Calculated properties

1. slab of Pca2_1 Hf0.5Zr0.5O2(111) in contact on both sides with the (111) surface of short-circuited platinum electrodes, 6 cation planes thick, ordered alloy, fcc Pt strained to fit the film, abrupt single-domain model, polarization counted from cubic fluorite, with Al in place of all the outermost cations and 1/2 O removed for each outermost cation at its top interface, at the top electrode: LDA on r2SCAN+rVV10 geometries (remark: the same calculation in r2SCAN+rVV10 missed its lab check; an electrode reconstructed; includes any change in the interface's bonding) n-type SBH difference between polarization states (away from minus toward the electrode) -0.45 eV
2. amorphous indium gallium zinc oxide with an atomic ratio of In:Ga:Zn = 5:1:3, O atom (bonded to 1 Ga and 3 Zn; 2.84 Å from the defect) at an O vacancy (charge +2; the missing O was bonded to 2 In and 2 Zn; nearest metals In at 2.1 Å, Zn at 2.4 Å, In at 2.5 Å, Zn at 2.7 Å and Zn at 2.9 Å): r²SCAN (remark: such values missed their lab check; a learned potential made the glass; includes a lasting rearrangement of the glass) C_Q(¹⁷O) -1.25 MHz, quadrupolar asymmetry parameter ηQ 0.32
3. gas-phase electron-impact dissociative ionization e + P(NCO)3 → P(NCO)2⁺ + NCO + 2e: CCSD(T)//ωB97X-D3(BJ) (remark: not checked against measurements) 0 K thermochemical threshold energy 11.43 eV
4. dissociation of adsorbed O2 into 2 adsorbed O on Ru(0001) precovered with 3.1 N,N'-dimethylacetamidinate per nm², 1.59 nm² cell, Me-amd: N,N'-dimethylacetamidinate: harmonic transition-state theory on RPBE//rev-vdW-DF2 decadic logarithm of the forward rate coefficient in s⁻¹ at 200 °C 12.2, decadic logarithm of the forward rate coefficient in s⁻¹ at 300 °C 12.3, decadic logarithm of the forward rate coefficient in s⁻¹ at 400 °C 12.4, log10(k_rev/s⁻¹) at 300 °C, per site at unit coverages -15.6
5. gaseous Nb(NH2)3, name: triamidoniobium: binary-encounter-Bethe (BEB) theory on Hartree-Fock orbitals with an ωB97M-V threshold (remark: not checked against measurements) total ionization cross section at an incident electron energy of 8 eV 0.215 Å²
6. W_Se defect in a free-standing 2H-MoSe2 monolayer: rev-vdW-DF2 q at EF = E_VBM + Eg/2 0.00 e
7. I adatom on Si-terminated NiSi2(111) at an I precoverage of 6.1 nm⁻², surface cell area 1.15 nm²: r2SCAN+rVV10//rev-vdW-DF2 (remark: the same calculation in rev-vdW-DF2 missed its lab check on clean surfaces) surface binding energy of the adsorbate, Eb (negative if bound) -2.10 eV, adsorption energy penalty vs. the clean surface (positive = weaker binding) 0.49 eV
8. the aqueous cleavage of the W-O bond of WO2(OH)-OWO2OH (a cluster model of WO3) by NH3, 3 further explicit waters, etchant at 1 mol/L, a path on which the metal first binds the new group: ωB97M-V/SMD//B3LYP-D4 (remark: this method missed its lab check; the change with temperature is unreliable; the metal has fewer neighbors than in many solids, so may react far more easily than its film; the metal may hold too few waters; ωB97M-V's barriers on metals are below measured ones; forms with a further bridge, which can be much lower, were left out) ΔG‡(80 °C, largest rise from reactants or any earlier minimum) 53.1 kJ mol⁻¹, log10 of the reaction rate per bond in 1/s from the Eyring equation at 80 °C with 1 M etchant 5.0
9. elementary step CH3CH2I* → C2H5* + I* on CH2CHCHCH2-covered Mo(110) with 1.8 preadsorbed CH2CHCHCH2 per nm², surface cell area 1.12 nm²: optB88-vdW//rev-vdW-DF2 (remark: not checked against measurements; the layer has a lower arrangement that the search missed) reaction energy for separately adsorbed reactants and products -1.99 eV
10. unsaturated bond on a Ga atom bonded to three N atoms, close to the interface of Si3N4 on the polar faces of Al0.25Ga0.75N, 0.6 Å into the Al0.25Ga0.75N from interface 1, the metal face, (0001), of Al0.25Ga0.75N against Si3N4, total charge 0, reaction: Ga-H → bare Ga + H on a nearby anion: RPBE + transition-state theory with a kT/h prefactor (remark: one path at one site in one model; a route with other bond changes is lower; the products have a lower arrangement; not checked against measurements) base-10 logarithm of the reverse rate constant (s⁻¹) including zero-point energy at 125 °C 2.0, base-10 logarithm of the reverse rate constant (s⁻¹) including zero-point energy at 400 °C 6.7
11. an O vacancy in amorphous Sn-Zn oxide (Sn:Zn = 2:1), mean over sites: DD-PBE0 + transition-state theory with r2SCAN prefactors (remark: a learned potential made the glass; not checked against measurements) order of magnitude (log10) of the per-second rate of the vacancy's lowest-barrier move at 100 °C, charge state +2 3.9, order of magnitude (log10) of the per-second rate of the vacancy's lowest-barrier move at 250 °C, charge state +2 6.6, order of magnitude (log10) of the per-second rate of the vacancy's lowest-barrier move at 400 °C, charge state +2 8.1
12. wurtzite GaN (P63mc), Mn on Ga's site next to O on N's site, charge +1, spin 2, about Cs symmetry, nucleus: Ga with 4 N at 1.94 to 1.95 Å, 3.11 Å from the atom with the most spin, mean of 2 alike: PBEsol on HSE06 geometries (remark: the isotropic part lacks core polarization) isotropic hf interaction constant a of ⁶⁹Ga 17.5 MHz, anisotropic part (A∥ − a_iso)/2 of the ⁶⁹Ga hyperfine interaction 1.25 MHz
13. hydroxylated α-Al2O3(0001), with 15.3 bridging OH per nm², band of the antisymmetric C-H stretch of CH3 bonded to C (mixed with the antisymmetric C-H stretch of CH2 bonded to C and Zn; 2 modes per cell) at the reacting site after the step O-SiMe3* + ZnEt2 → O-ZnEt* + SiMe3Et (earlier: SiMe3(NMe2) binds at O-H and loses NMe2 as HNMe2), 1.4 nm² cell: r2SCAN+rVV10 (remark: not checked against measurements; the product may have lower forms) IR intensity per cell with the field normal to the surface 66 km/mol
14. amorphous In-Ga-Zn oxide (In:Ga:Zn = 2:3:1), O atom (bonded to 2 In and 1 Ga; 3.78 Å from the defect) at interstitial H (charge +1; as a hydroxyl; nearest metals Ga at 2.4 Å, Ga at 2.5 Å, In at 2.7 Å, Ga at 2.9 Å and Ga at 3.0 Å): r²SCAN (remark: such values missed their lab check; a learned potential made the glass) C_Q(¹⁷O) 6.21 MHz, quadrupolar asymmetry parameter ηQ 0.41
15. formation of CH3CH2O* and H* from CH3CH2OH* on the Rh(111) slab with EtCp preadsorbed at a surface density of 1.9 nm⁻², surface cell area 1.57 nm²: optB88-vdW//rev-vdW-DF2 (remark: the same calculation in rev-vdW-DF2 missed its lab check on clean surfaces' barriers; it binds differently on the clean surface; the clean surface's cell may differ in width) transition-state energy relative to that on the clean surface, both referenced to the gas phase -0.06 eV
16. zircon-type HfO4Si, Zn_{Hf}, spin state with total moment 1 μB for defect charge +1 and 0 μB for defect charge 0: HSE06 (remark: the same atoms are lower as another defect; such energies were too low in their lab check) photon energy of vertical emission on electron capture at charge +1, if radiative 5.33 eV, vertical valence-band-to-defect transition energy, initial charge +1 1.91 eV
17. β-Ga2O3 (C2/m), Na on Ga's site, on the Ga site with 6 O neighbours at a mean 2.00 Å, net spin 2 μB at charge +2 and 1 μB at charge +1: HISS + one-dimensional multiphonon theory with HSE06 coupling (remark: the host also self-traps holes; the repulsion is overstated; such values missed their lab check badly, and real capture can be far faster) direct multiphonon-emission cross section for valence-band hole capture at 300 K, q = +1 4.4e-20 cm²
18. amorphous indium gallium zinc oxide with an atomic ratio of In:Ga:Zn = 4:1:1, O atom (neighbours In at 2.09 Å (which has 4 O), In at 2.14 Å (5 O), In at 2.19 Å (5 O), In at 2.29 Å (6 O); 2.28 Å from the defect) at an O vacancy (charge +2; the missing O was bonded to 4 In; nearest metals In at 2.2 Å, In at 2.4 Å, In at 2.5 Å, In at 2.7 Å and In at 3.6 Å), 1 eV broadening applied, energy calibrant: measured ZnO peak: LAK with a full core hole on r2SCAN geometries (remark: such values missed their lab check; a learned potential made the glass) onset energy of the oxygen K-edge NEXAFS spectrum at the 0.25 Mb level 531.78 eV, center of mass of the O K-edge XAS spectrum between 528 and 548 eV 538.32 eV, position of the 1st of 3 absorption peaks at the O K edge 533.5 eV, energy of the 2nd of 3 peaks in the O K-edge XANES 538.4 eV, O K-edge absorption peak energy (3rd of 3 peaks) 540.1 eV
19. single Nb adatom at a type-A step edge (square microfacet) of Cu(111): transition-state theory on r2SCAN+rVV10 (remark: this method missed its lab check on barriers; the adatom is metastable, as it's lower once it enters or rearranges the surface) rate constant k(25 °C) per path for descent of the step by hopping 0.00071 s⁻¹, rate constant k(100 °C) per path for descent of the step by hopping 0.86 s⁻¹, rate constant k(250 °C) per path for descent of the step by hopping 2900 s⁻¹, rate constant k(400 °C) per path for descent of the step by hopping 260000 s⁻¹
20. Zn on Hf's site near the interface of amorphous HfO2 on amorphous InGaZnO4, 0.5 Å into the amorphous HfO2 from interface 2, at a site bonded to 8 O: HSE06 (remark: one site in one model; involves a charge at which the stack's own anions bond to each other; not converged with the cell's size; this method missed its lab check) (0/-2) charge transition level above the VBM of amorphous InGaZnO4 1.84 eV, trap depth below the conduction band of amorphous InGaZnO4, 0/-2 transition 0.78 eV, (0/-2) charge transition level above the VBM of amorphous HfO2 1.32 eV, trap depth below the conduction band of amorphous HfO2, 0/-2 transition 4.23 eV
21. reaction Si2H6* + F* → SiH3SiH2* + HF* on Si-terminated tetragonal MoSi2(112) precovered with 14.5 F per nm², surface cell area 1.24 nm²: optB88-vdW//rev-vdW-DF2 (remark: the same calculation in rev-vdW-DF2 missed its lab check on clean surfaces' barriers; the surface itself rearranges; the layer rearranges into a lower form than its reference; the layer has a lower arrangement that the search missed; the barrier may be too high, as the path starts above the reactants' lowest state; the layer rearranges into a higher form than its reference, and a lower one may exist; may include a further rebuilding of the surface) transition-state energy relative to the separately adsorbed reactants 2.93 eV
22. gas-phase dissociation GeH3(hmds) → GeH3 + hmds, hmds: bis(trimethylsilyl)amido: r2SCAN-D4//ωB97X-D3(BJ) (remark: not checked against measurements) 0 K bond dissociation energy 3.48 eV
23. Ce-substituted Pca2₁ ZrO2, 12.5% of cation sites, 0% biaxially strained (001) film, disorder represented by a single Zr28Ce4O64 SQS, concerted polarization flip, polar and spacer layers exchanging roles: HSE06 on r2SCAN+rVV10 geometries calculated band gap (at the transition state) 4.03 eV
24. the gas-phase dissociative ionization e⁻ + La(NH2)(NEtMe)2 → La(NEtMe)2 + NH2⁺ + 2 e⁻: r2SCAN-D4//ωB97X-D3(BJ) (remark: not checked against measurements) 0 K thermochemical threshold energy 14.91 eV
25. thermal ALD of TiSi2 on Si-terminated C49-TiSi2(021) (axes a < c < b) from Ti(CH3CH(CH3)O)4, then SiH4, then H2, doses: 10 Pa for 2 s then 100 Pa for 10 s then 100 Pa for 10 s, with 5 s purges: a mean-field microkinetic model on RPBE//rev-vdW-DF2 (worse than guessing on published processes) (remark: this model missed its lab check; growth from the precursor alone may be false; the model has no sink for the precursor's carbon, so any that stays limits growth; no growth of TiSi2; that may be false, as this functional puts deposition too far uphill) net GPC (Si, 400 °C) 0.00 atoms/nm², net GPC (Ti, 400 °C) 0.00 atoms/nm²
26. Ce-substituted Pca2₁ Hf0.5Zr0.5O2, 12.5% of cation sites, (001) epitaxial film, biaxial strain of +2%, alloy modelled by one Hf14Zr14Ce4O64 SQS, spatially uniform switching via a tetragonal structure: r2SCAN+rVV10 (remark: not checked against measurements) reaction energy of polarization switching, E_final − E_initial, without dopant rearrangement 2.7 meV per formula unit, spontaneous polarisation along c, taken as half the switched charge 41.3 μC/cm²
27. Na-Y codoped zincblende ZnO with 8.33% and 8.33% of the cations replaced, respectively, cell and ions relaxed to zero stress, single Zn40Na4Y4O48 SQS cell: r2SCAN+rVV10 effective coordination number of Zn 4.0, mean Zn bond length 1.969 Å, effective coordination number of Y 4.1, mean Y bond length 2.149 Å, effective coordination number of Na 3.9, mean Na bond length 2.238 Å
28. B1 MgO, nearest-neighbor B_{Mg}–Ga_{Mg} pair, charge 0, Cs symmetry, atom: the defect's B, with 2 O and 1 Ga as neighbours: r²SCAN single-atom spring constant k_max along the stiffest direction with all other atoms clamped 43.9 eV/Å², middle eigenvalue of the on-site force-constant matrix with all other atoms held fixed 32.1 eV/Å², lowest eigenvalue of the single-atom Hessian (all other atoms frozen) 12.2 eV/Å²
29. diamond cubic Si, nearest-neighbor In_{Si}–Pt_{Si} pair, spin state with total moment 0 μB for defect charge +1 and 1 μB for defect charge 0: r²SCAN (remark: such barriers missed their lab check, and real ones can be far lower) ΔEb for e⁻ capture (Marcus), initial charge state +1 0.44 eV, classical activation energy for hole capture at charge 0, from the CC diagram 0.11 eV, Marcus activation energy for hole capture by the defect in charge state 0 0.08 eV
30. amorphous indium gallium zinc oxide with an atomic ratio of In:Ga:Zn = 3:2:1, O atom (bonded to 2 In and 2 Ga at 2.04 to 2.23 Å), melt-quench model no. 7, without defects: HSE06 on r2SCAN geometries (remark: such values missed their lab check; a learned potential made the glass) C_Q(¹⁷O) -2.30 MHz
31. α-cristobalite SiO2(101) with 4.9 single silanols per nm², N atom (in C4H11GaN2; bonded to 2 C and Ga; accepting an H bond from O; one of 2 alike) of the adsorbed product of the step O-Ga(NMe2)2* + H → O-Ga(NMe2)(NMeCH2)* + H2 (earlier: Ga(NMe2)3 monomer binds at O-H and loses NMe2 as HNMe2), coverage 0.61 per nm²: PBEsol ΔSCF on r2SCAN+rVV10 geometries (remark: not checked against measurements; the product may have lower forms) core-level N 1s binding-energy shift (relative to N bonded to 2 C and Ga in gaseous Ga(NMe2)3) 0.76 eV
32. a-In-Ga-O (cation ratio In:Ga = 1:2), O atom (bonded to 3 In; 1.45 Å from the defect) at interstitial H (charge -1; as a hydroxyl; nearest metals In at 2.5 Å, In at 2.5 Å, Ga at 2.5 Å, Ga at 2.6 Å and In at 2.6 Å): LAK on r2SCAN geometries (remark: such values missed their lab check; a learned potential made the glass; metals trap two of the electrons, and in HSE06 such forms are almost never as stable as charge +1) C_Q(¹⁷O) 3.53 MHz